Calculations on Ca2F3Cl (R3m, #160) (at p = 6 GPa) with PBE yield a conduction-band effective mass of 0.64 m0. In experiments on Nb2O5 (α), the electron mass is 4 m_e (oxygen-deficient, n-type, Seebeck effect). Calculations on R-Nb2O5 (C2/m) (+2% uniaxial strain along [100]) with PBEsol yield a conduction-band effective mass of 0.56 m0. Calculations on YSc3InN5 (Cmmm) with PBEsol (remark: doubtful: the gap is so narrow that the bands may be inverted) yield a conduction-band effective mass of 0.28 m0. Calculations on TeSiO4 (Cmmm, #65) with r2SCAN+rVV10 yield a conduction-band effective mass of 0.95 m0. Calculations on CsHSO4 (P21/c) (-0.5% biaxial strain in the (100) plane) with PBE+D3(BJ) yield a conduction-band effective mass of 0.48 m0. With SCAN, we obtain for Ge3Si3N8 (Pm) (+0.75% biaxial strain in the (001) plane) a conduction-band effective mass of 0.35 m0. With r2SCAN+rVV10, we obtain for SrAl2TiO6 (P4/mmm, #123) (using the SrAl2ZrO6 cell parameters) a conduction-band effective mass of 0.99 m0. With PBE, we obtain for ordered In0.5Al0.5Sb (P3m1, #156) (remark: doubtful: the gap is so narrow that the bands may be inverted) a conduction-band effective mass of 0.02 m0. With PBE, we obtain for ordered Mg0.25Hg0.5Zn0.25Se (I-42m, #121) a conduction-band effective mass of 0.05 m0. Calculations on LaYAl2O6 (R32) (-1.5% biaxial strain in the (0001) plane) with LDA yield a conduction-band effective mass of 1.18 m0. With RPBE, we obtain for cubic perovskite CaHfO3 (Pm-3m) (at 1.5 GPa) a conduction-band effective mass of 0.53 m0. With PBE, we obtain for Li4AgCl5 (Immm, #71) a conduction-band effective mass of 0.58 m0.